| Crystal | Symmetry | Method | Remark | Result |
|---|---|---|---|---|
| Al₂B₂GaP₅ | Imm2 | PET-OMAD-S (machine-learned potential) | without LO-TO splitting | highest phonon wavenumber at q = 0 (without LO–TO splitting) 675 cm⁻¹ |
| ordered NaCd₀.₅Zn₀.₅P | P6̄m2 | GGA-PBEsol | - | elastic tensor component C33 29.94 GPa; elastic tensor component C44 15.70 GPa; Poisson's ratio (Hill) 0.253; longitudinal wave speed cL in a polycrystal 4.355 km s⁻¹; vt (polycrystal) 2.506 km s⁻¹; θD from elastic constants 299.5 K |